## the gas-phase reaction Mo(PF3)3 → Mo(PF3)2 + PF3
a collision-limit estimate on r²SCAN-D4//PBE0-D3(BJ) results
remark: not checked against measurements; a ground state's spin is unsure
upper limit of log10 k∞ (k∞ in s⁻¹) at 400 °C: -0.2

## wurtzite CdS, space group P6₃mc (No. 186), doped with In at 2.78% of the Cd sites (5.5×10^20 cm^-3), periodically arranged neutral impurities, cell dimensions from r2SCAN+rVV10 for the undoped crystal, no spin-orbit interaction
TASK on r²SCAN geometries results
remark: not checked against measurements
E_F − E_C: 0.718 eV

## single W adatom on Si(100)-(2×1):H (1 H per Si dimer atom)
r²SCAN+rVV10 results
remark: this method missed its lab check on barriers; the search for paths was incomplete; the adatom is metastable, as it's lower once it enters or rearranges the surface; it may sink or react before it hops; it lies within the top layers, so is no ordinary adatom; it has partly or wholly broken a bond of the surface; assumes that the spin changes freely along the path
ΔE_hop, easy direction: 1.120 eV

## chlorine-on-oxygen substitutional defect in amorphous indium-gallium-zinc oxide (In:Ga:Zn molar ratio of 2:3:1), averaged over sites
HSE06 results
remark: a learned potential made the glass; not checked against measurements; the sites that gave a value needn't be typical
Fermi level, counted upwards from the conduction band minimum, at which the ion takes two electrons and parts into a neutral O vacancy and a distant ion (charge +1): 0.23 eV